[r2SCAN with semicore states] amorphous In-Ga-Zn-O (In:Ga:Zn = 2:1:1), O atom (bonded to 1 In, 1 Ga and 1 Zn at 1.82 to 2.10 Å), defect-free, melt-quenched sample 5 (remark: such values missed their lab check; a learned potential made the glass): oxygen-17 quadrupolar coupling C_Q = 3.67 MHz
[r2SCAN meta-GGA] amorphous In2O3, O atom (bonded to 3 In; 3.21 Å from the defect) at an O vacancy (charge +2; the missing O was bonded to 4 In; nearest metals In at 2.1 Å, In at 2.2 Å, In at 2.9 Å, In at 3.0 Å and In at 3.9 Å) (remark: such values missed their lab check; a learned potential made the glass): oxygen-17 quadrupolar coupling C_Q = 5.56 MHz, ηQ = 0.40
[HSE06 on r2SCAN geometries] amorphous gallium zinc oxide with an atomic Ga:Zn ratio of 5:1, O atom (bonded to 3 Ga; 4.00 Å from the defect) at interstitial H (charge -1; as H on metal; nearest metals Ga at 1.6 Å, Ga at 2.4 Å, Ga at 2.9 Å, Ga at 3.0 Å and Zn at 3.1 Å) (remark: such values missed their lab check; a learned potential made the glass; usually not the lowest form at this charge; the sign means little, as η is near 1): oxygen-17 quadrupolar coupling C_Q = -5.07 MHz
[r2SCAN meta-GGA] amorphous indium zinc oxide with an atomic In:Zn ratio of 1:3, O atom (bonded to 2 In and 2 Zn; 2.99 Å from the defect) at an O vacancy holding two H (charge +2; as one H on metal and a hydroxyl; the missing O was bonded to 2 In and 2 Zn; nearest metals Zn at 1.8 Å, Zn at 2.3 Å, In at 2.5 Å, In at 2.6 Å and Zn at 2.8 Å) (remark: such values missed their lab check; a learned potential made the glass): oxygen-17 quadrupolar coupling C_Q = -2.94 MHz, ηQ = 0.65
[LAK on r2SCAN geometries] amorphous In-Ga-Zn-O (In:Ga:Zn = 3:2:1), O atom (bonded to 3 In and 1 Ga at 1.94 to 2.28 Å), defect-free, melt-quenched sample 2 (remark: such values missed their lab check; a learned potential made the glass): oxygen-17 quadrupolar coupling C_Q = -2.45 MHz
[HSE06 on r2SCAN geometries] amorphous form of InGaZnO4, O atom (bonded to 1 In, 1 Ga and 1 Zn; 3.08 Å from the defect) at an O vacancy holding one H (charge -1; as H on metal; the missing O was bonded to 2 In, 1 Ga and 1 Zn; nearest metals In at 1.6 Å, In at 2.0 Å, Zn at 2.2 Å, Ga at 3.3 Å and Ga at 3.4 Å) (remark: such values missed their lab check; a learned potential made the glass; metals trap two of the electrons, and in HSE06 such forms are almost never as stable as charge +1): oxygen-17 quadrupolar coupling C_Q = 4.96 MHz
[LAK on r2SCAN geometries] amorphous In-Ga-Zn-O (In:Ga:Zn = 5:1:3), O atom (bonded to 1 In, 1 Ga and 2 Zn at 1.90 to 2.35 Å), defect-free, melt-quenched sample 1 (remark: such values missed their lab check; a learned potential made the glass): oxygen-17 quadrupolar coupling C_Q = -1.89 MHz
[LAK on r2SCAN geometries] amorphous In-Ga-Zn-O (In:Ga:Zn = 1:1:2), O atom (bonded to 1 In, 1 Ga and 2 Zn; 3.65 Å from the defect) at an O vacancy holding one H (charge +1; as H on metal; the missing O was bonded to 1 In and 2 Zn; nearest metals Zn at 1.8 Å, Zn at 1.9 Å, In at 2.8 Å, Zn at 2.8 Å and Zn at 3.3 Å) (remark: such values missed their lab check; a learned potential made the glass): oxygen-17 quadrupolar coupling C_Q = -2.92 MHz